Computed values

Compound & Space group & System & Method & Remark & Highest zone-center phonon frequency [cm⁻¹] \\
\hline
Ti$_{4}$ZnInO$_{2}$ & No. 187 & (10$\bar{1}$0)-plane biaxial strain: -2.4% & r2SCAN & without LO-TO splitting & 511 \\
ZnHgTe$_{2}$ & No. 156 & (11$\bar{2}$0)-plane biaxial strain: +3% & r2SCAN & without LO-TO splitting & 169 \\
TaCo2Ni & P4/mmm & - & r2SCAN & without LO-TO splitting & 277 \\
Ca$_{2}$AgZn & No. 123 & - & PET-OMat-S (machine-learned potential) & without LO-TO splitting & 181 \\
W3MoS3Se5 & P3m1 & -2% biaxial strain in the (0001) plane & rVV10 & without LO-TO splitting & 402 \\
ZrIrGe & No. 187 & - & MACE-MPA-0 (machine-learned potential) & without LO-TO splitting & 215 \\
Cd$_{3}$Zn$_{2}$STe$_{4}$ & No. 8 & - & r2SCAN & without LO-TO splitting & 283 \\
K$_{4}$Se$_{3}$S & No. 156 & - & MACE-MPA-0 (machine-learned potential) & without LO-TO splitting & 364 \\
Ag$_{2}$Tl & No. 8 & in the unit cell of Ag$_{2}$Al & r2SCAN & without LO-TO splitting & 214 \\
MgBeZn$_{2}$S$_{4}$ & No. 160 & - & PBEsol & without LO-TO splitting & 597 \\
Cs$_{2}$Li$_{4}$PSb & No. 25 & - & r²SCAN+D4 & without LO-TO splitting & 458 \\
Ba$_{4}$SnSiSe$_{8}$ & No. 6 & in the unit cell of Ba$_{4}$SnSiS$_{8}$ & r2SCAN & without LO-TO splitting & 446 \\
InGa$_{4}$As$_{5}$ & No. 160 & - & r2SCAN & without LO-TO splitting & 275 \\
SrCoO$_{6}$Br & No. 149 & uniaxial strain ε = +0.5% along [0001] & r2SCAN & without LO-TO splitting & 710 \\
TaNbNi$_{4}$Al$_{6}$ & No. 139 & - & PET-OMat-S (machine-learned potential) & without LO-TO splitting & 345 \\
SnC$_{6}$Si & No. 156 & - & PBEsol & without LO-TO splitting & 1173 \\